DFT results

We ran DFT (PBEsol) on zinc blende tantalum(III) nitride and found that its DOS near E_F (about ±0.2 eV) is 0.614 states/eV per atom and its average electron speed at the Fermi level is 3.974 10⁵ m/s.